First-principles data

DFT-r2SCAN run on N-vacancy defect near the interface between Al₂O₃ and Al₀.₂₅Ga₀.₇₅N(0001), 3.5 Å into the Al0.25Ga0.75N from interface 2, the N face, (000-1), of Al0.25Ga0.75N against Al2O3, at a site bonded to 4 Ga, Fermi level at the VBM of Al0.25Ga0.75N, against N2 molecules (remark: one site in one model; not checked against measurements) finished: formation energy for a defect charge of +2 = 1.04 eV, formation energy for a defect charge of +1 = 1.39 eV, formation energy for a defect charge of 0 = 4.07 eV, formation energy for a defect charge of -1 = 6.81 eV
PW6B95-D3(BJ)//ωB97X-D3(BJ) run on reaction intermediate of HfH₂Cl₂ + AlH₃ → HfH₃Cl + AlH₂Cl (ligand exchange, gas phase), spin multiplicity 1, containing both the breaking and the forming bonds (remark: not checked against measurements) finished: enthalpy at 298 K with respect to the infinitely separated reactants = -96.6 kJ/mol
r²SCAN+rVV10 run on monoclinic P21/c ZrO₂, coherent with the (011) plane of the polar phase at -2% biaxial strain, in its own most stable orientation (remark: not checked against measurements) finished: theoretical band gap = 4.43 eV
DFT-HSE06 run on amorphous SiO₂ on an amorphous InGaZnO₄ substrate (structural model 2), O atom (bonded to 1 H at 1.01 Å, 1 Ga at 1.89 Å and 1 In at 2.19 Å; bonded to the added H; 4.7 Å into the amorphous InGaZnO4 from the interface) at Al on Ga's site with added H (charge +1; 6.3 Å into the amorphous InGaZnO4 from the interface) in a stack (remark: one small model of the interface; includes a wider rearrangement of the stack) finished: IAO partial charge on O in the ground state = -0.74 e
r²SCAN on HSE06 geometries run on HfZrO4 in Pc, Al on Zr's site next to Ti on Hf's site, polar orthorhombic phase, Hf and Zr in alternate (001) planes, charge -2, spin 1/2, about C1 symmetry, nucleus: Ti with 6 O at 2.02 to 2.20 Å, part of the defect and with the most spin (remark: not checked against measurements) finished: e²qQ/h of ⁴⁷Ti = 44.9 MHz
DFT-HSE06 run on zinc-blende AsB, niobium dopant on a boron site (Nb_{B}), chemical potentials referenced to the elemental phases (remark: a hybrid suits this metal reservoir poorly; not checked against measurements) finished: energy of defect formation with the Fermi level at the gap centre = 4.65 eV, q minimizing the formation energy E_f(q) at EF = Eg/2 above the VBM = 0.00 e, ΔEf(q = +2) with the Fermi energy at the VBM = 3.92 eV, ΔEf(q = +1) with the Fermi energy at the VBM = 3.95 eV, ΔEf(q = 0) with the Fermi energy at the VBM = 4.65 eV, ΔEf(q = -1) with the Fermi energy at the VBM = 5.84 eV
HSE06 ΔSCF on r²SCAN+rVV10 geometries run on bare anatase TiO2(101), surface Ti atom (bonded to 5 O, and to Cl of the adsorbate; 0.8 Å below the adsorbate-free surface's top heavy atom; one of 2 alike) beside reacted SiCl4 (split into Cl3Si (on O and Ti) and Cl (on Ti)), coverage 0.86 per nm² (remark: its lab check passed, but had no case like this; its calibration, in a metal, may not carry over; other products may be lower; less sure for a transition metal in a compound) finished: Ti 2p3/2 core ionization energy (relative to the vacuum level of the surface with no adsorbate, calibrated using one experimental peak) = 463.46 eV
binary-encounter-Bethe (BEB) theory on G0W0 levels//ωB97X-D3(BJ) run on gaseous Ru(CO)4(NCMe), name: (acetonitrile)tetracarbonylruthenium (remark: not checked against measurements) finished: kiz (Maxwellian, Te = 2 eV) = 1.2e-15 m³/s, kiz (Maxwellian, Te = 3 eV) = 6.8e-15 m³/s, kiz (Maxwellian, Te = 5 eV) = 3.5e-14 m³/s, kiz (Maxwellian, Te = 10 eV) = 1.7e-13 m³/s
BEEF-vdW on rescaled rev-vdW-DF2 geometries run on S diffusion toward the bulk at the Ta(110) surface, 1.6 × 10¹⁴ S atoms/cm², from the preferred adsorption site to the preferred site up to 2.15 Å below the surface (remark: not checked against measurements; the saddle leads to a state with a displaced host atom) finished: zero-point-exclusive overall barrier height = 3.47 eV
HSE06-D3(BJ)//r²SCAN+rVV10 run on α-cristobalite SiO₂(101) with a single-silanol density of 4.9 nm⁻², reaction In-O-H* + GaMe3 → In-O-GaMe2* + CH4 (next cycle's ligand exchange; following O-H* + InMe3 → O-InMe2* + CH4 and then O-InMe2* + H2O → O-InMe(OH)* + CH4 and then O-InMe(OH)* + H2O → O-In(OH)2* + CH4; the grafted In is bonded to one O and one OH of the surface), 1.63 nm² supercell (remark: not checked against measurements; the starting surface has a lower form) finished: energy change on reactant adsorption (adsorbed minus separated) = -0.97 eV, final-state energy with the by-product desorbed, referenced to the isolated reactants = -1.21 eV, E(separated products) − E(separated reactants) at the best site found = -1.39 eV, energy of reaction with all products still adsorbed, relative to the isolated reactants = -1.39 eV, desorption energy of the gas-phase product = 0.18 eV
PBEsol ΔSCF on r²SCAN geometries run on a-SiO₂ between two Ru(0001) contacts (1.1 extra O/nm²), O atom (bonded to 1 Si at 1.66 Å, 1 Al at 1.88 Å and 1 Ru at 2.20 Å; bonded to the added Al; 1.6 Å into the amorphous SiO2 from the electrode's outer plane) at Al on Ru's site (in the electrode's outer plane) in a stack (remark: atoms' shifts narrowly missed their lab check; one small model of the interface; the oxide's binding energies are probably too high) finished: O 1s core-electron binding energy (CEBE) from the Fermi level, with one-line calibration to experiment = 530.95 eV
DFT-r2SCAN run on Pt₂Si in I4/mmm, tetragonal, freestanding 1.43 nm thick membrane with (112) surface orientation, made, 7-monolayer film, J ∥ [111̄], 300 K (remark: not checked against measurements) finished: width-normalised ballistic conductance for a chemical potential shift of -0.2 eV = 10.4 G₀/nm, width-normalised ballistic conductance for a chemical potential shift of -0.1 eV = 10.2 G₀/nm, width-normalised ballistic conductance for a chemical potential shift of +0.1 eV = 11.9 G₀/nm, width-normalised ballistic conductance for a chemical potential shift of +0.2 eV = 12.8 G₀/nm
PBEsol ΔSCF on HSE06 geometries run on SiO₂/Si(110) interface, Si atom (bonded to 4 Si at 2.34 to 2.35 Å; 2.6 Å from the defect's centre; 8.7 Å into the Si from the interface) at interstitial H (charge -1; 8.4 Å into the Si from the interface) in a stack (remark: atoms' shifts narrowly missed their lab check; one small model of the interface; the frozen core made Si's shifts 12% too large in test molecules) finished: ΔBE(Si 2p) vs. the interior mean of defect-free Si = -0.45 eV, Si 2p binding energy shift due to initial-state effects, relative to the line averaged over the silicon interior before the defect is introduced = -0.42 eV, final-state component of the Si 2p CLS (vs. defect-free Si interior average) = -0.03 eV
DFT-HSE06 run on near-interface In vacancy at Al₂O₃ on cation-terminated In₀.₅Ga₀.₅As(001), 9.3 Å into the In0.5Ga0.5As from interface 2, the lower cation-terminated (001) face of In0.5Ga0.5As against Al2O3, at a site bonded to 4 As (remark: one site in one model; a metastable level; this method missed its lab check) finished: Franck–Condon (vertical) charge transition level, -1 → -2, above the In₀.₅Ga₀.₅As valence band edge = 0.55 eV, E_rel (q: -1 → -2, after the vertical transition) = 0.20 eV, Franck–Condon (vertical) charge transition level, -2 → -1, above the In₀.₅Ga₀.₅As valence band edge = 0.17 eV, E_rel (q: -2 → -1, after the vertical transition) = 0.19 eV, total mass-weighted displacement, -1/-2 = 4.1 amu^½ Å
HISS run on O interstitial near the amorphous HfO₂/amorphous InGaZn₄O₇ interface, 1.6 Å into amorphous HfO₂ from interface 2, bonded to 1 O at charge +2 and to 1 Hf + 1 In + 2 Zn at charge -2 (remark: one site in one model; the defect moves or rebonds away from this site; its depth differs with its charge; the same calculation in HSE06 missed its lab check) finished: +1/-1 CTL referenced to the VBM of amorphous InGaZn₄O₇ = 2.37 eV, -1/-2 CTL referenced to the VBM of amorphous InGaZn₄O₇ = 2.43 eV
DFT-PBEsol run on diffusion of S along the Σ11 (113)[11̄0] symmetric tilt GB in fcc Ag (remark: the same calculation in r2SCAN missed its lab check) finished: activation energy for diffusion along [11̄0] (including any defect formation energy) = 1.16 eV, activation energy for diffusion along [332̄] (including any defect formation energy) = 1.41 eV, change in diffusion activation energy from bulk to boundary (direction of lowest activation energy) = -0.23 eV, activation enthalpy of s·δ·Dgb relative to volume diffusion, lowest-energy direction = -0.36 eV
rev-vdW-DF2//r²SCAN+rVV10 run on clean InAs (110), reaction AsH3(g) → AsH2* + H* (dissociative adsorption; AsH2 goes to the In atom and H to the As atom) at two bonded surface atoms (bare In and bare As), 1.57 nm² surface cell (remark: not checked against measurements) finished: energy of adsorption before reaction, with negative values for bound states = -0.45 eV, reaction energy relative to the separated reactants = -0.56 eV
RPBE//r²SCAN+rVV10 run on uncovered Ge(100)-p(2×2) with buckled surface dimers, reaction AlMe2(OiPr) → AlMe(OiPr)* + Me* (dissociative adsorption), 1.28 nm² surface cell (remark: not checked against measurements) finished: energy of adsorption before reaction, with negative values for bound states = -0.57 eV, reaction energy relative to the separated reactants = -0.68 eV, reaction energy ΔE, separated reactants → product, at the most favorable site found = -0.65 eV
ωB97M-V/SMD//B3LYP-D4 run on breaking of the Ge-Se bond in a cluster model of GeSe, GeH₂(OH)-SeGeH₃, on reaction with H₃PO₄ in the aqueous phase, reactants plus 3 explicit H2O, etchant conc. 1 M, direct non-adduct route (remark: this method missed its lab check; no saddle was found, so a constrained structure stands in for it) finished: activation free energy with respect to the isolated reactants at 25 °C (Ge–O formation with Ge–Se scission) = 81.3 kJ/mol
PBEsol on HSE06 geometries run on β-Ga2O3 in C2/m, S on O's site next to S on O's site, charge +1, spin 1/2, on the O site with 3 Ga at a mean 1.91 Å and the O site with 3 Ga at a mean 1.91 Å, about Ci symmetry, nucleus: Ga with 4 O at 1.83 to 1.86 Å, 4.77 Å from the atom with the most spin, mean of 2 alike (remark: this charge is never the stable one) finished: ∫(ρ↑ − ρ↓) dV over the atom's Voronoi cell = 0.003 electrons
r²SCAN molecular dynamics run on hydroxylated monoclinic HfO2(001), with 7.6 bridging OH per nm², then modified (OH replaced by Br: 0.9 per nm²), recoil ejection of Br from the surface, outermost Br coordinated to 1 Hf of the surface, one run after a 5.766 eV kick straight out along the normal, lateral cell area 1.06 nm², 0 K finished: peak restoring force on Br = 1.34 eV/Å, height gained by the bromine atom at the force maximum = 0.76 Å, outgoing angle θ_out measured from the normal as the Br gets clear of the surface = 3 °, lateral translational energy of Br upon detachment from the surface = 0.01 eV, slab kinetic energy as the Br atom clears the surface = 0.09 eV, largest slab-atom displacement at the moment the ejected Br comes clear = 0.43 Å
r²SCAN+rVV10//rev-vdW-DF2 run on Cl loss from SiCl₄* to give SiCl₃* and Cl* on the Si-terminated (110) facet of Mo₃Si already carrying 8.9 C adatoms per nm², surface cell area 1.35 nm² (remark: not checked against measurements; the surface itself rearranges; an adsorbed state may be short-lived; may include a further rebuilding of the surface) finished: reaction energy with each species adsorbed separately = -1.21 eV
RPBE run on lone S ad-atom on Rh(110) (remark: the same calculation in r2SCAN+rVV10 missed its lab check on barriers) finished: Ed (hopping, easiest direction) = 0.356 eV, adatom migration barrier for hopping in the second most favourable direction = 0.501 eV
DFT-r2SCAN run on non-crystalline In–Ga–Zn oxide with [In]:[Ga]:[Zn] = 2:1:1, O atom (bonded to 2 In and 1 Zn; to 3 In and 1 Zn without the defect; 2.66 Å from the defect) at interstitial H (charge -1; as a hydroxyl; nearest metals Zn at 2.6 Å, In at 2.7 Å, In at 3.0 Å, In at 3.1 Å and In at 3.1 Å) (remark: not checked against measurements; a learned potential made the glass; metals trap two of the electrons, and in HSE06 such forms are almost never as stable as charge +1; includes a lasting rearrangement of the glass; without the cell's charged background, about 0.2 eV higher per unit of positive charge; with the core hole its sign may differ) finished: O 1s binding energy shift without final-state effects, relative to the O average in the defect-free film = -0.11 eV, initial-state O 1s core-level binding energy shift relative to the same atom in the defect-free structure = -0.39 eV
HSE06-D3(BJ)//r²SCAN+rVV10 run on hydroxylated rutile SnO₂ (110) surface with terminal and bridging OH densities of 4.7 and 4.7 nm⁻² respectively, reaction O-H* + O-SnMe(NMe2)2* → (O)2SnMe(NMe2)* + HNMe2 (later ligand exchange; following O-H* + SnMe(NMe2)3 → O-SnMe(NMe2)2* + HNMe2; the grafted Sn is bonded to one O and one OH of the surface), 1.29 nm² surface cell (remark: r2SCAN+rVV10 missed its lab check on barriers; sensitive to the slab's thickness) finished: energy barrier = 0.40 eV
RPBE on rescaled r²SCAN geometries run on Al₃Ir in P6₃/mmc, hexagonal, freestanding 0.85 nm thick membrane with (112̄0) surface orientation, made, 4-monolayer film, J ∥ [11̄00], 300 K (remark: not checked against measurements) finished: width-normalised ballistic conductance for a chemical potential shift of -0.2 eV = 5.41 G₀/nm, width-normalised ballistic conductance for a chemical potential shift of -0.1 eV = 5.47 G₀/nm, width-normalised ballistic conductance for a chemical potential shift of +0.1 eV = 4.48 G₀/nm, width-normalised ballistic conductance for a chemical potential shift of +0.2 eV = 4.89 G₀/nm
optB86b-vdW on r²SCAN geometries run on IrAl in Pm-3m, Bi migration by the vacancy mechanism, on Ir's site, paired with a vacancy of Ir (remark: not checked against measurements; an upper bound; activation energies built on it missed their lab check) finished: barrier to long-range 3D migration = 3.72 eV, energy of the highest solute–vacancy exchange transition state above the lowest-energy solute–vacancy pair = 1.40 eV
DFT-r2SCAN run on rutile GeO2 in P42/mnm, Ag migration by the interstitial mechanism, path: the lowest for long-range travel along one line, charge +2 (remark: not checked against measurements) finished: activation energy for migration = 0.31 eV, pressure derivative of the migration barrier, dE_m/dP = -0.3 Å^3
HSE06 on r²SCAN+rVV10 geometries run on polar orthorhombic Hf₀.₅Zr₀.₅O₂ (space group 29) with cation-site Y at 12.5% and compensating O vacancies on 3.12% of the O sublattice, on a (111) polar-phase template at 0% epitaxial strain, in its own energetically favored orientation, one Hf₁₄Zr₁₄Y₄O₆₂ quasirandom configuration (remark: not checked against measurements) finished: theoretical band gap (counting any defect levels) = 5.31 eV
DFT-HSE06 run on 4H-CSi in P6₃mc, hexagonal, beryllium–nitrogen defect pair (Be_{Si}–N_{C}), lowest-energy configuration for each charge state (remark: not checked against measurements) finished: transition level ε(1-/0) measured from the VBM = 0.55 eV, pressure derivative of the (0/-1) level position above the valence-band maximum = -2 meV/GPa, d(EC − ET)/dp, 0/-1 level = 4 meV/GPa
DFT-HSE06 run on wurtzite OZn, copper–sulfur defect pair (Cu_{Zn}–S_{O}), charge 0, spin 1/2, about Cs symmetry, nucleus: O with 3 Zn at 1.94 Å and 1 Cu at 2.12 Å, 2.12 Å from the atom with the most spin (remark: rough, as it's sensitive to the k-mesh) finished: oxygen-17 hyperfine interaction tensor eigenvalue closest to zero = -0.50 MHz, intermediate-magnitude principal value of the ¹⁷O hyperfine tensor = 2.79 MHz, largest-magnitude principal value of the ¹⁷O hyperfine tensor = 3.81 MHz, core-polarisation term of the isotropic ¹⁷O HFCC = 0.71 MHz
DFT (LDA) run on wurtzite AlN alloyed with Be and Ti at 4.17% and 4.17% of the cation sites, respectively, stress-free, Al₄₄Be₂Ti₂N₄₈ SQS supercell, one configuration (remark: not checked against measurements) finished: a-axis lattice constant = 3.088 Å, c = 4.923 Å